Pnma MgB4(100) on P42/mnm GeO2(100); r2SCAN+rVV10; work of separation: 1.12 J/m²; shortest distance across: 1.39 Å; interface dipole: -1.72 eV
hexagonal Ti2AlC(0001) on monoclinic indium germanate (110); r2SCAN+rVV10; shortest distance across: 1.98 Å; interface dipole: 0.17 eV
P-421m BaS3(101) on Pmn21 Cu2HgSiSe4(010); r2SCAN+rVV10; work of separation: 0.58 J/m²; shortest distance across: 2.23 Å; interface dipole: -0.46 eV
Fm-3m NbN(100) on Pm-3m Ni3Si(100); r2SCAN+rVV10; work of separation: 3.34 J/m²; shortest distance across: 2.05 Å; contact potential: -1.98 eV